According to r²SCAN, Co6Mn5Si [Immm, orthorhombic] has a density of 8.06 g/cm3, a ΔE vs. competing phases of 49 meV per atom, a cohesive energy per atom of 4.34 eV/atom and a total density of states (TDOS) at EF of 0.49 per eV per atom.

At the GGA-PBEsol level, Zn2Ru2La3P [I4/mmm, tetragonal] shows a density of 7.44 g/cm3, a ΔE vs. competing phases of 130 meV per atom and a total density of states (TDOS) at EF of 0.58 per eV per atom.